Calculated properties

pyrochlore Nd2O7Pt2 (211) surface
functional: r²SCAN
work function: 5.0 eV

BaBiPt2Sn (101) surface (space group #11)
functional: r²SCAN
surface energy: 0.7 J/m2

CaO3Sn2 (space group #62)
functional: HSE06+D3
calculated least direct gap: 2.07 eV
calculated band gap with spin-orbit coupling: 1.97 eV
density: 5.25 g/cm³
energy above competing phases: 140 meV/atom

orthorhombic Ca2Si (space group Pnma)
functional: fully quasi-harmonic phonons in HSE06 (with r2SCAN's k-mesh correction)
mean linear thermal expansion at 300 K in the full quasi-harmonic approximation by HSE06: 16.0 10⁻⁶/K

Al8O14Si (space group #26)
functional: r2SCAN+rVV10
shear modulus: 75 GPa
Young's modulus: 189 GPa

tungsten nitride trichloride (WNCl3) (space group #2)
functional: HSE06+D3
net magnetic moment: 0.0 μB/atom

LaPd5 (space group #191)
functional: PBEsol
density: 10.35 g/cm³
energy above competing phases: -22 meV/atom
states at Fermi level: 0.98 per eV per atom

OSeZn2 (space group #122)
functional: r²SCAN
density: 5.71 g/cm³
energy above competing phases: 102 meV/atom
cohesive energy: 3.22 eV/atom

Cs5Te3 (space group I4/m)
functional: r²SCAN
electronic permittivity by r2SCAN: 4.06

1T-rhodium ditelluride (space group #164)
functional: r2SCAN, for the best-conducting or the mean polarisation
remark: above a zero of ε1 at 5.43 eV that is too damped to count
energy of the lowest plasmon for the best-conducting or the mean polarisation: 18.95 eV

Cs3F6Mo (110) surface (space group #225)
functional: r2SCAN+U
remark: perhaps lowered by a distortion
surface energy: 0.3 J/m2

spinel Dy2MgS4
functional: HSE06, without spin-orbit coupling
remark: 4f levels left out
calculated band gap in the photodiode: 2.70 eV

Ga2O5Ti (space group #62)
functional: r²SCAN
net magnetic moment: 0.0 μB/atom

Mo2O6Ta (space group #136)
functional: r²SCAN
largest atomic moment: 1.00 μB
magnetisation: 0.00 T
lead of parallel spins over the best other order: -71 meV per magnetic atom

calcium digermanide (CaGe2) (space group #186)
functional: G₀W₀@r2SCAN
lifetime of electrons at 2 eV by G0W0: 11.4 fs
inelastic mean free path of electrons at 2 eV by G0W0: 4.3 nm
inelastic mean free path of electrons at 5 eV by G0W0: 0.7 nm
lifetime of holes at 2 eV by G0W0: 16.3 fs
inelastic mean free path of holes at 2 eV by G0W0: 7.5 nm

Bi3Se2Te2 (space group #12)
functional: r2SCAN+rVV10
volume: 33 Å³/atom